## N replacing O near the interface between an Al₂O₃ overlayer and Al₀.₂₅Ga₀.₇₅N(0001), in a-Al₂O₃, 0.7 Å from interface 1 with the Ga face (0001) of Al₀.₂₅Ga₀.₇₅N, bonded to 2 Al and 1 Ga
r2SCAN results
remark: one site in one model; one charge is only metastable; the glass itself may hold the carrier; a lower electronic state wasn't relaxed; the same calculation in HSE06 missed its lab check
thermodynamic charge-state transition energy (+3/+2) from the valence band top of Al₀.₂₅Ga₀.₇₅N: -0.30 eV